Calculated properties

[SCAN] ordered Cd0.5Hg0.5Se in R3m, no. 160: volume = 29 Å³ per atom
[LDA] Hf1 Ir1 Li1 Sn1 in F-43m, no. 216: volume = 16 Å³ per atom
[PET-OMat-S (machine-learned potential)] Ga3 In1 Pd4 Sn4 in P-43m, no. 215: volume = 21 Å³ per atom
[LDA] CdTi2C in R3m: volume = 14 Å³ per atom